DFT results

Ag1 O13 P4 Ta1 (P2$_{1}$2$_{1}$2$_{1}$, orthorhombic) was studied in r2SCAN, where its maximum polar-mode LO frequency ω$_{LO}$ equals 1336 cm-1. Mg5MnS6 (C2/m) was studied in r2SCAN and HSE06, where its maximum polar-mode LO frequency ω$_{LO}$ equals 397 cm-1.